- gaseous ZnCpEt, name: (cyclopentadienyl)(ethyl)zinc: ωB97X-D3(BJ) center-to-ligand d_min(Zn–C) 1.956 angstrom, longest Zn(center)–C(ligand) distance 2.289 angstrom, ∠C–Zn–Cp 177 degrees
- ZrSi2 [Cmcm], (110) surface, outer planes as cut: Zr/Zr/Si/Si at depths of 0.0/0.8/1.3/2.0 Å, axes: 3.7 × 14.8 × 3.7 Å: optB88-vdW//rev-vdW-DF2 (remark: not checked against measurements) surface energy per unit area (at mid-range chemical potentials) 2.72 J m⁻²